MACE-MPA-0+D3(BJ) (machine-learned potential) predicts that AsSI (space group C2/m) has an enthalpy of formation of -0.4 eV per atom.
HSE06 hybrid DFT predicts that InAlPBi (space group Pmc21) (remark: doubtful: it includes the strain energy of another functional's geometry) has an enthalpy of formation of -0.2 eV per atom.
HSE06 hybrid DFT predicts that Nb₅Ga (space group P2/m) has an enthalpy of formation of -0.2 eV per atom.
Experiment gives LiNO2 (phase not stated) a formation enthalpy of -372.4 kJ/mol, or -0.9649 eV/atom (298 K). PBEsol+D3 gives LiNO2 (space group Amm2) an enthalpy of formation of -0.9 eV per atom.